Task: estimate the PBEsol (partly with r²SCAN force constants) + T-matrix and Boltzmann transport result for Ni on Si's site in 3C-SiC (space group F-43m) (charge -1, 3 unpaired electrons, no free-carrier scattering) (remark: the same calculation in r2SCAN missed its lab check on dopants that give free carriers; the defect's scattering is probably a little low; leaves out scattering by the defect's spin or reorientation; may not be converged in the phonon mesh; from a small supercell, whose images affect the defect strongly).
Answer: κ_L at 300 K with 1 × 10¹⁷ defects/cm³ 481 W m-1 K-1, κ_ph (T = 300 K, n_def = 1 × 10¹⁸ cm⁻³) 467 W m-1 K-1, k_L (300 K, defect conc. 1e19 cm⁻³) 392 W m-1 K-1, lattice heat conductivity for 1 × 10²⁰ defects per cubic centimetre at 300 K 233 W m-1 K-1 and phonon heat conductivity for 1 × 10²¹ defects per cubic centimeter at 300 K 109 W m-1 K-1